[r2SCAN] Y3Si2 (Immm): electrons per atom (filled shells, Y 4d) = 2.1, band centre from the Fermi level (filled shells, Y 4d) = -1.82 eV, electrons per atom (filled shells, Si 3p) = 3.1, band centre from the Fermi level (filled shells, Si 3p) = -2.60 eV
[r2SCAN] Sc2PdAu (Fm-3m): electrons per atom (filled shells, Sc 3d) = 1.8, band centre from the Fermi level (filled shells, Sc 3d) = -2.42 eV, electrons per atom (filled shells, Pd 4d) = 9.3, band centre from the Fermi level (filled shells, Pd 4d) = -3.43 eV, electrons per atom (filled shells, Au 5d) = 9.6, band centre from the Fermi level (filled shells, Au 5d) = -5.45 eV
[r2SCAN] Hf8Fe2Pt (C2/m): electrons per atom (filled shells, Hf 5d) = 3.1, band centre from the Fermi level (filled shells, Hf 5d) = -1.99 eV, electrons per atom (filled shells, Fe 3d) = 6.9, band centre from the Fermi level (filled shells, Fe 3d) = -1.74 eV, electrons per atom (filled shells, Pt 5d) = 8.8, band centre from the Fermi level (filled shells, Pt 5d) = -4.36 eV
[r2SCAN] VCr14Mn (Cmmm): electrons per atom (filled shells, V 3d) = 3.9, band centre from the Fermi level (filled shells, V 3d) = -1.76 eV, electrons per atom (filled shells, Cr 3d) = 5.0, band centre from the Fermi level (filled shells, Cr 3d) = -2.52 eV, electrons per atom (filled shells, Mn 3d) = 5.6, band centre from the Fermi level (filled shells, Mn 3d) = -3.38 eV
[r2SCAN] La2CuN (Cmcm): electrons per atom (filled shells, La 5d) = 1.9, band centre from the Fermi level (filled shells, La 5d) = -2.20 eV, electrons per atom (filled shells, La 4f) = 0.2, band centre from the Fermi level (filled shells, La 4f) = -2.13 eV, electrons per atom (filled shells, Cu 3d) = 9.7, band centre from the Fermi level (filled shells, Cu 3d) = -3.10 eV
[r2SCAN] Ti7As2S2 (Imm2): electrons per atom (filled shells, S 3p) = 4.5, band centre from the Fermi level (filled shells, S 3p) = -6.24 eV
[r2SCAN+rVV10] Rb2MgGaSb2 (Ibam): electrons per atom (filled shells, Rb 4p) = 6.0, band centre from the Fermi level (filled shells, Rb 4p) = -12.89 eV, electrons per atom (filled shells, Ga 4s) = 1.5, band centre from the Fermi level (filled shells, Ga 4s) = -5.60 eV, electrons per atom (filled shells, Ga 4p) = 1.8, electrons per atom (filled shells, Sb 5s) = 1.7
[r2SCAN] Ba6RhPd3 (P21/c): electrons per atom (filled shells, Ba 5p) = 6.0, band centre from the Fermi level (filled shells, Ba 5p) = -13.97 eV, electrons per atom (filled shells, Rh 4d) = 9.1, band centre from the Fermi level (filled shells, Rh 4d) = -1.74 eV, electrons per atom (filled shells, Pd 4d) = 9.7, band centre from the Fermi level (filled shells, Pd 4d) = -2.55 eV
[r2SCAN] Ba2PtGaAl2 (P4mm): electrons per atom (filled shells, Ga 4p) = 2.9, band centre from the Fermi level (filled shells, Ga 4p) = -1.99 eV, electrons per atom (filled shells, Al 3p) = 2.2, band centre from the Fermi level (filled shells, Al 3p) = -3.33 eV
[r2SCAN+U+rVV10] TlHg2MnCl8 (P-1): electrons per atom (filled shells, Tl 6s) = 2.0, band centre from the valence band top (filled shells, Tl 6s) = -2.80 eV, electrons per atom (filled shells, Tl 6p) = 0.7, electrons per atom (filled shells, Hg 5d) = 10, band centre from the valence band top (filled shells, Hg 5d) = -5.36 eV, electrons per atom (filled shells, Mn 3d) = 5.1
[r2SCAN] Zr3TiZn2 (P4/mmm): electrons per atom (filled shells, Zr 4d) = 3.4, band centre from the Fermi level (filled shells, Zr 4d) = -1.43 eV, electrons per atom (filled shells, Ti 3d) = 2.9, band centre from the Fermi level (filled shells, Ti 3d) = -0.96 eV, electrons per atom (filled shells, Zn 3d) = 9.9, band centre from the Fermi level (filled shells, Zn 3d) = -7.16 eV
[r2SCAN] TaFeAl (Imma): electrons per atom (filled shells, Ta 5d) = 4.1, band centre from the Fermi level (filled shells, Ta 5d) = -2.03 eV, electrons per atom (filled shells, Fe 3d) = 6.8, band centre from the Fermi level (filled shells, Fe 3d) = -2.52 eV, electrons per atom (filled shells, Al 3p) = 2.5, band centre from the Fermi level (filled shells, Al 3p) = -3.55 eV
[r2SCAN] SrY2Si3O10 (P-1): electrons per atom (filled shells, Y 4d) = 1.1, band centre from the valence band top (filled shells, Y 4d) = -2.71 eV, electrons per atom (filled shells, Si 3p) = 0.9, band centre from the valence band top (filled shells, Si 3p) = -3.92 eV, electrons per atom (filled shells, O 2p) = 5.1, band centre from the valence band top (filled shells, O 2p) = -2.24 eV
[r2SCAN] Y2Au4ZnSi3 (P-4m2): electrons per atom (filled shells, Y 4d) = 2.2, band centre from the Fermi level (filled shells, Y 4d) = -2.73 eV, electrons per atom (filled shells, Au 5d) = 9.6, band centre from the Fermi level (filled shells, Au 5d) = -5.82 eV, electrons per atom (filled shells, Zn 3d) = 10, band centre from the Fermi level (filled shells, Zn 3d) = -7.67 eV
[r2SCAN+rVV10] Cs2RbAg3P2 (R-3m): electrons per atom (filled shells, P 3p) = 4.4, band centre from the valence band top (filled shells, P 3p) = -1.26 eV
[r2SCAN] Cs2ZrMo3O12 (C2/c): electrons per atom (filled shells, O 2p) = 4.8, band centre from the valence band top (filled shells, O 2p) = -1.70 eV
[r2SCAN] Mg8Ga3 (P-1): electrons per atom (filled shells, Ga 4s) = 1.6, band centre from the Fermi level (filled shells, Ga 4s) = -6.58 eV, electrons per atom (filled shells, Ga 4p) = 3.9, band centre from the Fermi level (filled shells, Ga 4p) = -2.56 eV
[r2SCAN+rVV10] potassium tetrachlorogallate (KGaCl4) (Pnna): electrons per atom (filled shells, K 3p) = 6.0, band centre from the valence band top (filled shells, K 3p) = -10.93 eV, electrons per atom (filled shells, Ga 4s) = 0.8, band centre from the valence band top (filled shells, Ga 4s) = -7.37 eV, electrons per atom (filled shells, Ga 4p) = 1.5, electrons per atom (filled shells, Cl 3p) = 5.5
[r2SCAN] Sc4InGeN2 (P-6m2): electrons per atom (filled shells, Ge 4s) = 1.5, band centre from the Fermi level (filled shells, Ge 4s) = -8.39 eV, electrons per atom (filled shells, Ge 4p) = 2.9, band centre from the Fermi level (filled shells, Ge 4p) = -2.52 eV, electrons per atom (filled shells, N 2p) = 4.2, band centre from the Fermi level (filled shells, N 2p) = -4.19 eV
[r2SCAN+rVV10] Cs2AgBr3Cl (Amm2): electrons per atom (filled shells, Cl 3p) = 5.6, band centre from the valence band top (filled shells, Cl 3p) = -2.17 eV
[r2SCAN+U] Sr2NiRuO6 (Fm-3m): electrons per atom (filled shells, Ni 3d) = 8.1, band centre from the Fermi level (filled shells, Ni 3d) = -3.14 eV, electrons per atom (filled shells, Ru 4d) = 5.4, band centre from the Fermi level (filled shells, Ru 4d) = -4.98 eV, electrons per atom (filled shells, O 2p) = 5.1, band centre from the Fermi level (filled shells, O 2p) = -2.88 eV
[r2SCAN] TiCu4Sn (F-43m): electrons per atom (filled shells, Ti 3d) = 3.0, band centre from the Fermi level (filled shells, Ti 3d) = -1.66 eV, electrons per atom (filled shells, Cu 3d) = 9.8, band centre from the Fermi level (filled shells, Cu 3d) = -3.52 eV, electrons per atom (filled shells, Sn 5s) = 1.4, band centre from the Fermi level (filled shells, Sn 5s) = -8.48 eV
[r2SCAN] NdMnPO (P4/nmm): electrons per atom (filled shells, O 2p) = 4.8, band centre from the valence band top (filled shells, O 2p) = -3.74 eV
[r2SCAN+rVV10] Rb2LaThS4 (P2/m): electrons per atom (filled shells, Rb 4p) = 6.0, band centre from the Fermi level (filled shells, Rb 4p) = -12.74 eV, electrons per atom (filled shells, La 5d) = 1.9, electrons per atom (filled shells, La 4f) = 0.2, band centre from the Fermi level (filled shells, La 4f) = -3.65 eV, electrons per atom (filled shells, Th 6d) = 2.4
[r2SCAN] Ho2O2(SO4) (C2/c): electrons per atom (filled shells, Ho 5d) = 1.2, band centre from the valence band top (filled shells, Ho 5d) = -2.39 eV, electrons per atom (filled shells, S 3p) = 1.2, band centre from the valence band top (filled shells, S 3p) = -7.05 eV, electrons per atom (filled shells, O 2p) = 4.9, band centre from the valence band top (filled shells, O 2p) = -2.77 eV
[r2SCAN+U] Li2NpCl6 (P42/mnm): electrons per atom (filled shells, Np 6d) = 2.1, electrons per atom (filled shells, Np 5f) = 3.8, band centre from the valence band top (filled shells, Np 5f) = -0.85 eV, electrons per atom (filled shells, Cl 3p) = 5.4, band centre from the valence band top (filled shells, Cl 3p) = -1.65 eV
[r2SCAN] LaYSc (P4/nmm): electrons per atom (filled shells, La 5d) = 2.3, band centre from the Fermi level (filled shells, La 5d) = -0.90 eV, electrons per atom (filled shells, La 4f) = 0.1, band centre from the Fermi level (filled shells, La 4f) = -0.57 eV, electrons per atom (filled shells, Y 4d) = 2.0, band centre from the Fermi level (filled shells, Y 4d) = -0.89 eV
[r2SCAN] La4Ru3 (C2/m): electrons per atom (filled shells, La 5d) = 2.2, band centre from the Fermi level (filled shells, La 5d) = -1.92 eV, electrons per atom (filled shells, La 4f) = 0.2, band centre from the Fermi level (filled shells, La 4f) = -1.44 eV, electrons per atom (filled shells, Ru 4d) = 7.4, band centre from the Fermi level (filled shells, Ru 4d) = -1.82 eV
[r2SCAN] La6Ge2N (P21/c): electrons per atom (filled shells, Ge 4p) = 3.0, band centre from the Fermi level (filled shells, Ge 4p) = -1.69 eV, electrons per atom (filled shells, N 2p) = 3.9, band centre from the Fermi level (filled shells, N 2p) = -3.26 eV
[r2SCAN] LaY2Cu2Al7 (R-3m): electrons per atom (filled shells, La 5d) = 2.4, band centre from the Fermi level (filled shells, La 5d) = -2.29 eV, electrons per atom (filled shells, La 4f) = 0.2, band centre from the Fermi level (filled shells, La 4f) = -1.81 eV, electrons per atom (filled shells, Y 4d) = 2.2, band centre from the Fermi level (filled shells, Y 4d) = -1.79 eV
[r2SCAN] AgSbOS (Pbcm): electrons per atom (filled shells, O 2p) = 5.0, band centre from the valence band top (filled shells, O 2p) = -4.71 eV, electrons per atom (filled shells, S 3p) = 4.8, band centre from the valence band top (filled shells, S 3p) = -2.60 eV
[r2SCAN] Sc2ZrTiO (P4/mmm): electrons per atom (filled shells, O 2p) = 4.9, band centre from the Fermi level (filled shells, O 2p) = -6.52 eV